Crystal & Method & Remark & Distance to the nearest Ta atom (at the easiest hop's saddle) [Å] & Height above the clean surface's outermost atom (at the easiest hop's saddle) [Å] & Bader charge (at the easiest hop's saddle) [e] & Magnitude of its Hirshfeld spin moment (at the easiest hop's saddle) [μB] \\
\hline
a single Nb adatom on Ta(110) & r2SCAN+rVV10 & functionals disagree on its spin & 2.54 & 1.97 & -0.01 & 1.56 \\